## one excess Li atom in hydrogenated a-SiN at 20 at.% H, q = +1, cell-to-cell mean
r²SCAN results
remark: the glass is a bond-switching model
Bader charge of Li at the start of migration: 0.90 e
M_tot at the migration IS: 0 μ_B
nearest-neighbor distance of Li in the initial state of migration: 1.97 Å
glass strain energy at the initial minimum of the migration path: 0.45 eV

## Li_Ta in a-Ta4N5, averaged over sites
r²SCAN results
remark: a learned potential made the glass
Bader charge on the Li atom: 0.88 e
Bader region volume of the Li atom: 3.1 Å3
Li magnetic moment: 0.0 μ_B
nearest-neighbor distance of Li: 1.97 Å

## SiC [P63mc], interstitial Li at the single Shockley stacking fault (3,1) on (0001), 4H polytype, Zhdanov numbers counted towards the Si face, charge +1
r²SCAN results
net Bader charge on Li at the most stable site in or next to the fault: 0.81 e
separation between lithium and its closest atom at the energetically preferred site within or adjacent to the fault: 1.888 Å
net atomic charge of Li from Bader analysis, far from the fault: 0.81 e
shortest interatomic distance to Li at a site far from the fault: 1.888 Å

## hexagonal CW [P-6m2, no. 187], Li at an interstitial site
r²SCAN results
Bader charge on Li: 0.74 e
local magnetic moment on Li: 0.0 μ_B
Ω_rel: 5.7 Å3
d_min(Li-C): 1.76 Å
d_min(Li-W): 2.26 Å

## one additional Li atom in an H-free amorphous SiOC network with 9% C, q = +1, cell-to-cell mean
r²SCAN results
remark: the glass is a bond-switching model
Q_Bader(Li) at the saddle point of the migration path: 0.95 e
total magnetic moment at the transition state of migration: 0 μ_B
nearest-neighbour distance of Li at the migration saddle point: 1.95 Å
saddle-point strain energy of the amorphous network during migration: 0.40 eV

## GaN [P63mc], interstitial Li at the inversion domain boundary of the type IDB* on (10-10), charge +1
r²SCAN results
Bader charge on Li at the most stable fault site: 0.87 e
d_min(Li–X) at the minimum-energy site in the fault, X = any neighbouring atom: 2.08 Å
net atomic charge of Li from Bader analysis, far from the fault: 0.85 e
shortest interatomic distance to Li at a site far from the fault: 1.947 Å

## extra lithium atom in a low-density model of amorphous SiO2, q = +1, cell-to-cell mean
r²SCAN results
remark: the glass is a bond-switching model
Bader charge of Li at the start of migration: 0.92 e
M_tot at the migration IS: 0 μ_B
nearest-neighbor distance of Li in the initial state of migration: 2.00 Å
glass strain energy at the initial minimum of the migration path: 0.53 eV

## Li adatom on free-standing O-doped 1H-MoS2 monolayer (one upper-face S replaced by O), as adsorbed, bottom-side approach
r²SCAN+rVV10 results
Bader charge on the Li atom: 0.91 e
shortest Li–S interatomic distance: 2.38 Å
shortest Li–Mo interatomic distance: 3.05 Å

## lithium interstitial in amorphous ZrSiO4, q = +1, cell-to-cell mean
r²SCAN results
remark: a learned potential made the glass
Q_Bader(Li) at the saddle point of the migration path: 0.91 e
total magnetic moment at the transition state of migration: 0 μ_B
nearest-neighbour distance of Li at the migration saddle point: 1.83 Å
saddle-point strain energy of the amorphous network during migration: 0.70 eV

## single Li atom on bicrystalline freestanding monolayer h-BN, 21.8° tilt boundary, 5-7 ring structure with B-B bonds, as adsorbed, bottom-side approach
r²SCAN+rVV10 results
Bader charge on the Li atom: 0.90 e
Hirshfeld magnetic moment of Li: 0.07 μ_B
total spin magnetic moment: 1 μ_B
shortest Li–B interatomic distance: 2.18 Å
shortest Li–N interatomic distance: 2.20 Å

## Li atom adsorbed on free-standing graphene containing a divacancy with 4 N-for-C substitutions around its edge, relaxed adsorption geometry
r²SCAN+rVV10 results
Bader charge on the Li atom: 0.88 e
shortest Li–N interatomic distance: 1.92 Å

## an extra Li atom in amorphous ZrO2, charge +1, mean over cells
r²SCAN results
remark: a learned potential made the glass
Bader charge of Li at the start of migration: 0.91 e
M_tot at the migration IS: 0 μ_B
nearest-neighbor distance of Li in the initial state of migration: 2.00 Å
glass strain energy at the initial minimum of the migration path: 0.67 eV

## an extra Li atom in hydrogenated amorphous silicon carbonitride (SiCN:H) with 39% H, charge +1, mean over cells
r²SCAN results
remark: the glass is a bond-switching model
Bader charge of Li at the start of migration: 0.90 e
M_tot at the migration IS: 0 μ_B
nearest-neighbor distance of Li in the initial state of migration: 2.00 Å
glass strain energy at the initial minimum of the migration path: 0.48 eV

## hexagonal Ru [P6_3/mmc, no. 194], Li substituting for Ru at the unstable stacking fault for 1/3[1-100] slip on (0001)
r²SCAN results
lithium Bader net charge at the nearest site to the fault plane: 0.84 e
d_NN(Li), site closest to fault plane: 2.615 Å
net atomic charge of Li from Bader analysis, far from the fault: 0.83 e
shortest interatomic distance to Li at a site far from the fault: 2.656 Å
relaxation volume far from the fault: -1.3 Å3

## cubic HfN [Fm-3m, no. 225], vacancy-mediated Li diffusion, substitutional on the Hf site, paired with V_Hf
r²SCAN results
net Bader charge of the Li atom in the transition state: 0.87 e
Li magnetic moment at the saddle point: 0.0 μ_B
relaxation volume at the saddle point: -0.3 Å3
nearest lithium-nitrogen distance at the transition state: 2.00 Å

## monoclinic GaInO4Zn [P2/m, no. 10], defect pair of F replacing O and Li replacing Zn, Ga and Zn ordered in rows, charge 0, on the O site with 1 Zn at 1.98 Å and 3 In at 2.15 to 2.17 Å, atom: Li with 4 O at 1.94 to 2.18 Å and 1 F at 2.10 Å, part of the defect
r²SCAN results
Li Bader charge q (ground state): 0.86 e

## TaSi2 [P6222], Li migration by the vacancy mechanism, on Si's site, paired with a vacancy of Si
r²SCAN results
net Bader charge of the Li atom in the transition state: 0.82 e
Li magnetic moment at the saddle point: 0.0 μ_B
relaxation volume at the saddle point: 3.5 Å3
nearest lithium-silicon distance at the transition state: 2.39 Å
nearest lithium-tantalum distance at the transition state: 2.60 Å

## lithium interstitial in amorphous Ru50Ta50, geometry-optimized from the largest cavities, site average
r²SCAN results
remark: a learned potential made the glass
Li Bader charge in the transition state for the lowest-barrier migration hop: 0.80 e
Bader volume of Li at the saddle point of the lowest-barrier hop: 2.7 Å3
magnetic moment of Li at the saddle point of the lowest-barrier hop: 0.0 μ_B
Li nearest-neighbor distance in the transition state of the easiest hop: 2.28 Å

## cubic Al [Fm-3m, no. 225], decohesion at a (111) layer of lithium atoms substituting for aluminum, Li coverage 3.63 atoms nm⁻² or 1 per 4 primitive 1×1 cells of the plane, no net cell charge, cut through a 2.30 Å interlayer gap, Li embedded in the bulk before separation
r²SCAN results
Bader charge on Li: 0.84 e
d_min(Li-Al): 2.817 Å
sheet-normal dilatation: 0.01 Å

## wurtzite OZn [P6_3mc, no. 186], defect pair of Mg replacing Zn and Li at an interstitial site, charge +1, atom: Li with 3 O at 1.92 to 1.93 Å and 6 Zn at 2.39 to 2.48 Å, part of the defect
r²SCAN results
Li Bader charge q (ground state): 0.84 e

## extra Li atom in amorphous SiO2 with one OH group per six Si, q = +1, cell-to-cell mean
r²SCAN results
remark: the glass is a bond-switching model
Bader charge of Li at the start of migration: 0.92 e
M_tot at the migration IS: 0 μ_B
nearest-neighbor distance of Li in the initial state of migration: 1.99 Å
glass strain energy at the initial minimum of the migration path: 0.75 eV

## single Li atom on free-standing monolayer 1H-WSe2 with a V_WSe3 vacancy complex (one W and three neighbouring Se, cut from the upper face), relaxed adsorption geometry, approach from above
r²SCAN+rVV10 results
Bader charge on the Li atom: 0.88 e
Hirshfeld magnetic moment of Li: 0.01 μ_B
total spin magnetic moment: 1 μ_B
shortest Li–Se interatomic distance: 2.44 Å
shortest Li–W interatomic distance: 2.83 Å

## lithium interstitial in amorphous Zn2SiO4, q = +1, cell-to-cell mean
r²SCAN results
remark: a learned potential made the glass
Bader charge of Li at the start of migration: 0.90 e
M_tot at the migration IS: 0 μ_B
nearest-neighbor distance of Li in the initial state of migration: 1.89 Å
glass strain energy at the initial minimum of the migration path: 0.79 eV

## one Li atom on free-standing monolayer 1T-PtSe2 with one Se vacancy in the upper face, where it lands from below
r²SCAN+rVV10 results
Bader charge on the Li atom: 0.90 e
Hirshfeld magnetic moment of Li: 0.01 μ_B
total spin magnetic moment: 1 μ_B
shortest Li–Se interatomic distance: 2.54 Å
shortest Li–Pt interatomic distance: 2.63 Å

## additional lithium atom in an amorphous SiOCN matrix containing 11% hydrogen, q = +1, cell-to-cell mean
r²SCAN results
remark: the glass is a bond-switching model
Q_Bader(Li) at the saddle point of the migration path: 0.92 e
total magnetic moment at the transition state of migration: 0 μ_B
nearest-neighbour distance of Li at the migration saddle point: 1.91 Å
saddle-point strain energy of the amorphous network during migration: 0.67 eV

## one Li atom on suspended single-layer 1H-MoTe2 with two vertically aligned Te vacancies, one per face, relaxed adsorption geometry
r²SCAN+rVV10 results
Bader charge on the Li atom: 0.91 e
Hirshfeld magnetic moment of Li: 0.01 μ_B
total spin magnetic moment: 1 μ_B
shortest Li–Mo interatomic distance: 2.95 Å

## tetragonal AlN2Ti [I4_1/amd, no. 141], Li at an interstitial site, atomically ordered alloy
r²SCAN results
Bader charge on Li: 0.78 e
local magnetic moment on Li: 0.0 μ_B
Ω_rel: 8.8 Å3
d_min(Li-N): 1.78 Å
d_min(Li-Ti): 2.04 Å
d_min(Li-Al): 2.06 Å

## Si [Fd-3m], cleavage through a sheet of interstitial Li in the (111) plane, 1.95 Li per nm² or 1 per 4 primitive cells of the plane, neutral cell, cut between atomic planes 2.36 Å apart, with Li in the crystal before cleaving
r²SCAN results
Bader charge on Li: 0.85 e
d_min(Li-Si): 2.427 Å
sheet-normal dilatation: 0.03 Å

## WSi2 [I4/mmm], Li migration by the interstitial mechanism
r²SCAN results
Bader charge of Li in the lowest-energy configuration: 0.72 e
Li magnetic moment in the lowest-energy configuration: 0.0 μ_B
relaxation volume in the lowest-energy state: 10.3 Å3
nearest lithium-silicon separation in the lowest-energy state: 2.00 Å
nearest lithium-tungsten separation in the lowest-energy state: 2.53 Å

## cubic Mo [Im-3m, no. 229], Li substituting for Mo at the unstable stacking fault for 1/2[11-1] slip on (112)
r²SCAN results
lithium Bader net charge at the nearest site to the fault plane: 0.82 e
d_NN(Li), site closest to fault plane: 2.663 Å
net atomic charge of Li from Bader analysis, far from the fault: 0.83 e
shortest interatomic distance to Li at a site far from the fault: 2.74 Å
relaxation volume far from the fault: -2.7 Å3

## hexagonal AlN [P6_3mc, no. 186], lithium interstitial at the I_1 intrinsic stacking fault on the (0001) plane, charge state +1
r²SCAN results
Bader charge on Li at the most stable fault site: 0.82 e
d_min(Li–X) at the minimum-energy site in the fault, X = any neighbouring atom: 1.841 Å
net atomic charge of Li from Bader analysis, far from the fault: 0.84 e
shortest interatomic distance to Li at a site far from the fault: 1.919 Å

## extra Li atom in borosilicate glass with four B to 15 Si, charge state q = 0, lowest-energy site per supercell, averaged over supercells
r²SCAN results
remark: the glass is a bond-switching model; charge or spin leaves the guest in some cells
Bader charge on the Li atom: 0.92 e
total spin magnetic moment: 1 μ_B